DFT results

* MnFeCo2 (Fm-3m), (210) surface: DFT (r2SCAN) electron work function 4.1 eV
* AgNiO3 (R-3): DFT (r2SCAN) formation enthalpy -0.5 eV atom⁻¹
* Pb5SnO8 (P2/m): r²SCAN+rVV10 mean atomic volume 16 Å³ per atom
* Mg2Pd2H (Cmce): DFT (PBEsol) formation enthalpy -0.6 eV atom⁻¹
* FeAlB (Pmma): DFT (r2SCAN) formation enthalpy -0.1 eV atom⁻¹
* Fe3CuAl6 (P4/mmm): DFT (r2SCAN) magnetization M 0.0 μ_B/atom
* Fe4Rh3Ir9 (P-42m): DFT (r2SCAN) mass density 17.18 g cm⁻³, energy above the convex hull of competing phases 15 meV per atom, cohesive energy 6.31 eV atom⁻¹, electronic DOS g(EF) 0.69 per eV per atom
* Li4AgO3 (Pmmm), double counting: following, bands: r2scan, kelvin: 600: r²SCAN+DMFT at 600 K, paramagnetic max. long-lived local moment mz (DMFT, PM phase) 0.59 μB, largest instantaneous local magnetic moment along one axis from DMFT 0.79 μB
* Cu2NiO3 (C2/m): r²SCAN+U formation enthalpy -0.9 eV atom⁻¹
* Rh2OS2 (P-3c1): r²SCAN+rVV10 mass density 6.69 g cm⁻³, energy above the convex hull of competing phases 89 meV per atom, cohesive energy 4.80 eV atom⁻¹
* Zr2GeO6 (C2/c): PET-MAD, harmonic, on a structure that the potential relaxed and DFT didn't lowest Γ-point optical phonon frequency from a machine-learned potential (negative if imaginary) 96 1/cm, highest Γ-point phonon frequency without LO-TO splitting (machine-learning potential) 789 1/cm, minimum phonon frequency over cell-doubling q-points with a machine-learned interatomic potential (negative values denote imaginary frequencies) 63 1/cm, frequency of the most unstable phonon mode with a machine-learned interatomic potential (negative, or 0 if all modes are stable) 0 1/cm, upper limit of the phonon spectrum predicted by an ML potential 850 1/cm, MLIP-predicted mean phonon wavenumber 397 1/cm
* Sr2La2O5 (P21/m): DFT (r2SCAN) mean atomic volume 17 Å³ per atom
* CaRuSb2Te6 (C2/m): DFT (r2SCAN) magnetization M 0.0 μ_B/atom
* Fe2WO6 (P-31m): DFT (r2SCAN) spin-spiral energy gain over the lowest collinear state 0.0 meV per magnetic atom, spin-spiral rotation angle per unit length 0 ° per nm, departure from collinearity between the closest mutually rotated neighbouring moments in the spiral 0.00 degrees, fractional lowering of the spin-twist energy by competing exchange 5 %
* Ba2GdRuO5N (I4mm): DFT (r2SCAN) (remark: the magnetic order is undecided) magnetization M 0.0 μ_B/atom
* FeAlB4 (P6/mmm): DFT (r2SCAN) magnetization M 0.0 μ_B/atom
* ScSn2SbS6 (Pmn21): HSE06+D3 magnetization M 0.0 μ_B/atom
* Y2ZrBi2Se (P63/mmc), (10-11) surface: DFT (r2SCAN) (remark: perhaps lowered by a distortion) E_surf 0.9 J m⁻²
* Cu2PdO3 (C2/c): r²SCAN+U stabilization energy of the best altermagnetic state over the best non-altermagnetic state -2.9 meV per magnetic atom
* AgCuCdGeSe4 (I-4), (102) slab: r²SCAN+rVV10 E_surf 0.5 J m⁻²
* NaSrHgCdGeBi (P21/m): DFT (r2SCAN) G-modulus 22 GPa, Young's modulus 56 GPa
* BiGaO3 (I4/m): optB86b-vdW mean atomic volume 14 Å³ per atom
* MgAl2TiO6 (P1): DFT (r2SCAN) magnetization M 0.0 μ_B/atom
* AlCO4 (P-3): r²SCAN+rVV10 formation enthalpy -2.0 eV atom⁻¹